Calculated properties

- CaAs$_2$(010) surface [Pnma], t$_{film}$ = 3.8 Å: PET-OMAD-S (machine-learned potential) surface energy σ 0.7 J/m2
- Pt2AgCu4 [R3m], (11-20) surface, 4.0 Å film: r2SCAN meta-GGA surface energy σ 1.8 J/m2
- SrBe$_2$P$_2$(100) surface [I4/mmm], t$_{film}$ = 9.1 Å: HSE06 hybrid DFT surface energy σ 1.1 J/m2
- MgSeO$_4$(100) surface [I$\bar{4}$], t$_{film}$ = 5.4 Å: DFT-LDA surface energy σ 0.4 J/m2
- PtPd$_2$Ge$_4$(11$\bar{2}$0) surface [R$\bar{3}$m], t$_{film}$ = 9.8 Å: r2SCAN meta-GGA surface energy σ 1.0 J/m2
- Sc$_3$CP(110) surface [Cmcm], t$_{film}$ = 13.3 Å: HSE03 (remark: doubtful: it includes the strain energy of another functional's geometry) surface energy σ 1.7 J/m2
- MgBeZnTe$_3$(11$\bar{2}$0) surface [P3m1], t$_{film}$ = 10.6 Å: DFT-LDA (remark: doubtful: it includes the strain energy of another functional's geometry) surface energy σ 0.4 J/m2
- Mg$_3$HfAu$_4$(110) surface [P4/mmm], t$_{film}$ = 9.1 Å: r2SCAN meta-GGA surface energy σ 1.1 J/m2
- LaPtAuAl$_5$(100) surface [Imm2], t$_{film}$ = 8.3 Å: DFT (PBEsol) surface energy σ 1.3 J/m2
- YMn2B2(100) surface [I4/mmm], 5.1 Å thick film: HSE06 hybrid DFT (remark: doubtful: it includes the strain energy of another functional's geometry) surface energy σ 2.0 J/m2
- WSi$_2$C$_3$(100) surface [Imm2], t$_{film}$ = 4.6 Å: DFT (PBEsol) surface energy σ 2.0 J/m2
- Rh4Zn3Sb [I4/mmm], (100) surface, 4.3 Å film: r2SCAN+D3(BJ) surface energy σ 2.0 J/m2
- SrAuZn$_2$Sn(100) surface [I4mm], t$_{film}$ = 6.7 Å: r2SCAN meta-GGA surface energy σ 0.9 J/m2
- CaMgP(100) surface [I4/mmm], t$_{film}$ = 10.2 Å: DFT (PBEsol) surface energy σ 1.0 J/m2
- ordered Ga$_{0.4}$Al$_{0.6}$As$_{0.8}$Sb$_{0.2}$(010) surface [Imm2], t$_{film}$ = 6.1 Å: DFT (PBEsol) surface energy σ 0.8 J/m2
- IrIn2BiO8 [Cmmm], (010) surface, 3.5 Å film: r2SCAN+rVV10 (remark: not the ground state; doubtful: it includes the strain energy of another functional's geometry) surface energy σ 1.0 J/m2
- Ge$_2$C(110) surface [I4$_1$/amd], t$_{film}$ = 7.4 Å: r2SCAN meta-GGA surface energy σ 1.5 J/m2
- ordered Ga$_{0.6}$Al$_{0.4}$P(100) surface [C2], t$_{film}$ = 17.2 Å: PET-OMat-S (machine-learned potential) surface energy σ 1.2 J/m2
- Hf2N2O [P21/m], (010) surface, 6.8 Å film: BEEF-vdW (remark: doubtful: it includes the strain energy of another functional's geometry) surface energy σ 1.5 J/m2
- CuIn3 [P21/m], (110) surface, 7.1 Å film: HSE06 hybrid DFT (remark: doubtful: it includes the strain energy of another functional's geometry) surface energy σ 0.5 J/m2
- Mg$_2$Rh(10$\bar{1}$0) surface [P$\bar{6}$2m], t$_{film}$ = 6.5 Å: rev-vdW-DF2 (remark: doubtful: it includes the strain energy of another functional's geometry) surface energy σ 1.4 J/m2
- PoGa$_2$Se$_4$(100) surface [I4/m], t$_{film}$ = 11.3 Å: DFT-LDA surface energy σ 0.4 J/m2
- BaSrAg2Zn2 [P-3m1], (11-20) surface, 4.6 Å film: HSE06 hybrid DFT (remark: doubtful: it includes the strain energy of another functional's geometry) surface energy σ 0.6 J/m2
- YSc$_2$N$_3$(100) surface [P4/nmm], t$_{film}$ = 9.8 Å: DFT-LDA (remark: doubtful: it includes the strain energy of another functional's geometry) surface energy σ 2.6 J/m2